Simulation summary

r2SCAN predicts that the (101) surface of Zr4IrPt (space group P4/mcc) (8.4 Å film) has a surface formation energy of 1.83 J m-2.
r²SCAN+SOC predicts that a HfMo₂N₃(101̄0) slab (space group P6₃22) (film 8.7 angstroms in thickness) (remark: doubtful: it includes the strain energy of another functional's geometry) has a surface formation energy of 2.48 J m-2.
HSE06 predicts that a EuGa(001) slab (space group C2/m) (film 5.2 angstroms in thickness) (remark: doubtful: it includes the strain energy of another functional's geometry) has a surface formation energy of 0.51 J m-2.
r²SCAN+rVV10 predicts that a TaNiGa(101̄0) slab (space group P6̄2m) (film 16.3 angstroms in thickness) has a surface formation energy of 3.04 J m-2.
r²SCAN+rVV10 gives a Cu₂GeSSe₂(100) slab (space group Cmc2₁) (film 11.5 angstroms in thickness) a surface formation energy of 0.35 J m-2.
HSEsol gives the (101) surface of SrCoZnP (space group P4/nmm) (3.5 Å film) (remark: doubtful: it includes the strain energy of another functional's geometry) a surface formation energy of 0.99 J m-2.
EAM (force field) gives a PtAu₅Ag₄(110) slab (space group P4/mmm) (film 8.1 angstroms in thickness) a surface formation energy of 1.12 J m-2.
PBEsol gives a Cu₂CdSiSSe₃(010) slab (space group Cm) (film 8.0 angstroms in thickness) a surface formation energy of 0.53 J m-2.